DFT results

* ScBr3 adsorbed on Al/Sc-terminated Al3Sc(111) precovered with 10.3 Sc per nm², 1.16 nm² cell: rev-vdW-DF2 (remark: an adsorbed state may be short-lived; it may split as it lands) shortest bond from adsorbate Sc to surface Sc 2.89 Å, nearest-neighbour Br_ads–Sc_surf distance 2.64 Å, r(Sc–Br) within the adsorbate 2.65 Å